DFT results

Calculations on HNMe2 adsorbed on amorphous SiO2 with 4.1 OH per nm² (coverage 0.69 per nm², reacted: C2H8N (with H from the surface, unbound)) with ωB97M-V//r2SCAN+rVV10 (remark: the same calculation in r2SCAN+rVV10 missed its lab check; one small patch, and a learned potential made the glass; the surface is metastable, as it has a lower form; other products may be lower) yield a reactive adsorption energy from the gas (negative if exothermic) of -0.94 eV.
With rev-vdW-DF2, we obtain for SnCl4 on p(2×2)-O/Ir(111), 0.25 ML O in fcc hollows (coverage 0.98 per nm², reacted: split into SnCl (on Ir) and 3 × Cl (on Ir), 3 Sn-Cl bonds opened) (remark: not checked against measurements; other products may be lower) a reactive adsorption energy from the gas (negative if exothermic) of -2.61 eV.
With r2SCAN+rVV10, we obtain for CF2 adsorbed on bare RuAl(110) (coverage 1.00 per nm², reacted: split into CF (on Ru) and F (on Al), 1 C-F bond opened) (remark: this method missed its lab check; other products may be lower) a reactive adsorption energy from the gas (negative if exothermic) of -4.70 eV.
Calculations on MoF6 on the clean rutile TiO2(110) surface (coverage 0.87 per nm², reacted: split into MoOF4 (with O from the surface, on O and Ti) and 2 × F (on Ti), 2 Mo-F bonds opened) with RPBE-D3//r2SCAN+rVV10 (remark: not checked against measurements; depends on the slab's thickness; other products may be lower) yield a reactive adsorption energy from the gas (negative if exothermic) of -2.02 eV.
Calculations on adsorption structure of SiHCl3 on bare, non-hydroxylated α-Al2O3(0001) (coverage 0.73 per nm², reacted: split into SiHCl2 (on Al and O) and Cl (on Al), 1 Si-Cl bond opened) with RPBE-D3//r2SCAN+rVV10 (remark: not checked against measurements; other products may be lower) yield a reactive adsorption energy from the gas (negative if exothermic) of -2.08 eV.
With RPBE-D3//r2SCAN+rVV10, we obtain for SiH3Cl adsorbate on non-crystalline HfO2 with an areal density of 6.7 OH groups per nm² (coverage 0.84 per nm², reacted: split into SiH3 (on O) and Cl (on Hf), 1 Si-Cl bond opened) (remark: not checked against measurements; one small patch, and a learned potential made the glass; other products may be lower) a reactive adsorption energy from the gas (negative if exothermic) of -1.25 eV.
Calculations on MoO2Cl2 on Si(110) terminated by one H atom per surface Si atom (coverage 0.80 per nm², reacted: MoO2HCl2 (with H from the surface, on Si)) with ωB97M-V//r2SCAN+rVV10 (remark: not checked against measurements; other products may be lower) yield a reactive adsorption energy from the gas (negative if exothermic) of -0.63 eV.
Calculations on HfCp(NMe2)3 adsorbed on Ru(0001), with a full layer of H in fcc hollows (coverage 0.99 per nm², reacted: HfC11H24N3 (with H from the surface, unbound)) with r2SCAN+rVV10 (remark: not checked against measurements; other products may be lower) yield a reactive adsorption energy from the gas (negative if exothermic) of -1.42 eV.
With ωB97M-V//r2SCAN+rVV10, we obtain for CF2 adsorbate on a clean Cu2O(111) substrate (coverage 0.81 per nm², reacted: split into CF (on Cu and O) and F (on Cu), 1 C-F bond opened) (remark: not checked against measurements; other products may be lower) a reactive adsorption energy from the gas (negative if exothermic) of -3.04 eV.
Calculations on MoCl5 adsorbed on bare monoclinic ZrO2(-111) (coverage 0.75 per nm², reacted: split into MoCl4 (on O and Zr) and Cl (on Zr), 1 Mo-Cl bond opened) with ωB97M-V//r2SCAN+rVV10 (remark: not checked against measurements; other products may be lower) yield a reactive adsorption energy from the gas (negative if exothermic) of -4.14 eV.
Calculations on adsorbed N2O on unpassivated Ge(100) with a p(2×2) buckled-dimer reconstruction (coverage 0.78 per nm², reacted: split into N2 (unbound) and O (on Ge), 1 N-O bond opened) with RPBE-D3//r2SCAN+rVV10 (remark: the same calculation in r2SCAN+rVV10 missed its lab check; other products may be lower) yield a reactive adsorption energy from the gas (negative if exothermic) of -2.73 eV.
Calculations on N2O on the fully Si–H terminated 4H-SiC(0001) surface (coverage 1.02 per nm², reacted: split into N2 (unbound) and OH (with H from the surface, on Si), 1 N-O bond opened) with ωB97M-V//r2SCAN+rVV10 (remark: not checked against measurements; other products may be lower) yield a reactive adsorption energy from the gas (negative if exothermic) of -4.63 eV.
With RPBE-D3//r2SCAN+rVV10, we obtain for Hf(OMe)4 adsorbed on Si0.5Ge0.5(100)-(2×1), with one H on each dimer atom (coverage 0.82 per nm², reacted: its Hf on 1 Ge, 1 of its O on 1 Si, inserted into a surface bond, and in the surface 1 Ge-Si bond opened) (remark: not checked against measurements; one random arrangement of the alloy; counts from the monomer, though the vapour can be largely dimers; other products may be lower) a reactive adsorption energy from the gas (negative if exothermic) of -0.42 eV.
With ωB97M-V//r2SCAN+rVV10, we obtain for SiCl4 on OH/H-terminated GaAs(110), one OH per top Ga and one H per top As (coverage 0.74 per nm², reacted: split into SiOHCl3 (with OH from the surface, unbound) and Cl (on Ga), 1 Si-Cl bond opened) (remark: not checked against measurements; the surface is metastable, as it has a lower form; other products may be lower) a reactive adsorption energy from the gas (negative if exothermic) of -1.89 eV.
With r2SCAN+rVV10, we obtain for InEt3 adsorbed on hydroxylated wurtzite ZnO(0001), with 5.6 bridging OH per nm² (coverage 0.92 per nm², reacted: split into InC4H10 (on O) and C2H5 (on Zn), 1 In-C bond opened) (remark: not checked against measurements; the slab has an unscreened polarization field; other products may be lower) a reactive adsorption energy from the gas (negative if exothermic) of -2.49 eV.
With HSE06-D3//r2SCAN+rVV10, we obtain for ZrCl4 on GaN(0001) terminated by a 3:1 mix of OH and H2O on the top Ga atoms (coverage 0.95 per nm², reacted: split into ZrCl3 (on O) and Cl (on Ga), 1 Zr-Cl bond opened) (remark: not checked against measurements; the slab has an unscreened polarization field; the surface is metastable, as it has a lower form; other products may be lower) a reactive adsorption energy from the gas (negative if exothermic) of -3.03 eV.
With r2SCAN+rVV10, we obtain for InMe3 adsorbed on bare TiN(111), ending in Ti (coverage 1.08 per nm², reacted: split into InCH3 (on Ti) and 2 × CH3 (on Ti), 2 In-C bonds opened) (remark: this method missed its lab check; may include a change of the slab's magnetic state; the slab's magnetism is unchecked; the slab's magnetism is probably much exaggerated) a reactive adsorption energy from the gas (negative if exothermic) of -5.91 eV.
Calculations on HBr adsorbate on a clean InP(110) substrate (coverage 0.68 per nm², reacted: split into Br (on In) and H (on P), 1 Br-H bond opened) with HSE06-D3//r2SCAN+rVV10 (remark: the same calculation in r2SCAN+rVV10 missed its lab check; other products may be lower) yield a reactive adsorption energy from the gas (negative if exothermic) of -1.66 eV.
Calculations on Si2Cl6 adsorbed on hydroxylated rutile SnO2(110), with 4.7 terminal OH and 4.7 bridging OH per nm² (coverage 0.78 per nm², reacted: split into SiOCl3 (with O from the surface, unbound), SiCl2 (on O) and Cl (on Sn), 1 Si-Si and 1 Si-Cl bonds opened) with rev-vdW-DF2//r2SCAN+rVV10 (remark: not checked against measurements; electrons probably enter the slab's conduction band, so it's sensitive to the cell and method; depends on the slab's thickness; other products may be lower) yield a reactive adsorption energy from the gas (negative if exothermic) of -3.62 eV.
With r2SCAN+rVV10, we obtain for (3-dimethylaminopropyl)dimethylindium adsorbed on bare β-Ga2O3(010) (coverage 0.73 per nm², reacted: split into InC6H15N (on Ga and O) and CH3 (on Ga), 1 In-C bond opened) (remark: not checked against measurements; the surface is metastable, as it has a lower form; other products may be lower) a reactive adsorption energy from the gas (negative if exothermic) of -3.69 eV.
Calculations on BuSH adsorbed on bare θ-TaN(0001), ending in Ta (coverage 1.12 per nm², reacted: split into C4H8 (on Ta), S (on Ta) and 2 × H (on Ta), 1 S-C, 1 C-H and 1 S-H bonds opened) with r2SCAN+rVV10 (remark: this method missed its lab check; the surface is metastable, as it has a lower form; other products may be lower) yield a reactive adsorption energy from the gas (negative if exothermic) of -6.78 eV.
Calculations on HCl adsorbate on a clean NiO(100) substrate (coverage 0.73 per nm², reacted: split into Cl (on Ni) and H (on O), 1 Cl-H bond opened) with HSE06-D3//r2SCAN+rVV10 (remark: not checked against measurements; no Hubbard U) yield a reactive adsorption energy from the gas (negative if exothermic) of -1.31 eV.
With RPBE-D3//r2SCAN+rVV10, we obtain for acetic acid adsorbed on bare amorphous InGaZnO4 (coverage 0.86 per nm², reacted: split into C2H3O2 (on In and Zn) and H (on O), 1 O-H bond opened) (remark: not checked against measurements; one small patch, and a learned potential made the glass; other products may be lower) a reactive adsorption energy from the gas (negative if exothermic) of -1.86 eV.
With RPBE-D3//r2SCAN+rVV10, we obtain for HCl adsorbed on hydroxylated MgO(111), with 13.1 bridging OH per nm² (coverage 1.09 per nm², reacted: split into Cl (unbound) and H (on O), 1 Cl-H bond opened) (remark: not checked against measurements; other products may be lower) a reactive adsorption energy from the gas (negative if exothermic) of -1.16 eV.
With rev-vdW-DF2, we obtain for NO on unpassivated C54-TiSi2(001) (coverage 0.64 per nm², reacted: split into N (on Si and Ti) and O (on Si and Ti), 1 N-O bond opened) (remark: not checked against measurements; the thin slab distorts; the surface is metastable, as it has a lower form; other products may be lower) a reactive adsorption energy from the gas (negative if exothermic) of -6.53 eV.
Calculations on FNO on clean Cu(111) (coverage 1.14 per nm², reacted: split into F (on Cu) and NO (on Cu), 1 F-N bond opened) with rev-vdW-DF2 (remark: the same calculation in r2SCAN+rVV10 missed its lab check) yield a reactive adsorption energy from the gas (negative if exothermic) of -1.89 eV.
Calculations on GaCl3 adsorbed on bare Mo(110) (coverage 0.89 per nm², reacted: split into Ga (on Mo) and 3 × Cl (on Mo), 3 Ga-Cl bonds opened) with rev-vdW-DF2 (remark: the same calculation in r2SCAN+rVV10 missed its lab check; counts from the monomer, though the vapour can be largely dimers) yield a reactive adsorption energy from the gas (negative if exothermic) of -5.58 eV.
With r2SCAN+rVV10, we obtain for AlMe2(OiPr) adsorbed on bare Ti(0001) (coverage 0.84 per nm², reacted: split into AlC2H5 (on Ti), H (on Ti) and C3H7O (on Ti), 1 Al-O and 1 C-H bonds opened) (remark: this method missed its lab check; the slab's magnetism is unchecked; the slab's magnetism is probably much exaggerated; counts from the monomer, though the vapour can be largely dimers; other products may be lower) a reactive adsorption energy from the gas (negative if exothermic) of -5.18 eV.
With vdW-DF2, we obtain for ZnMe2 adsorbed on bare NiSi(010), in the setting Pnma, whose b is the shortest axis (coverage 0.89 per nm², reacted: split into ZnCH3 (on Ni and Si) and CH3 (on Si), 1 Zn-C bond opened) (remark: not checked against measurements; the thin slab distorts; the surface is metastable, as it has a lower form; other products may be lower) a reactive adsorption energy from the gas (negative if exothermic) of -1.54 eV.
With RPBE-D3//r2SCAN+rVV10, we obtain for HCl adsorbed on bare GaP(110) (coverage 0.80 per nm², reacted: split into Cl (on Ga) and H (on P), 1 Cl-H bond opened) (remark: the same calculation in r2SCAN+rVV10 missed its lab check; other products may be lower) a reactive adsorption energy from the gas (negative if exothermic) of -1.20 eV.
Calculations on Mo(NtBu)2(NMe2)2 adsorbed on bare RuO2(110) (coverage 0.85 per nm², reacted: split into MoC10H24N3 (on O and Ru) and C2H6N (on Ru), 1 Mo-N bond opened) with r2SCAN+rVV10 (remark: this method missed its lab check; the slab's magnetism is unchecked; the slab's magnetism is probably much exaggerated; other products may be lower) yield a reactive adsorption energy from the gas (negative if exothermic) of -3.66 eV.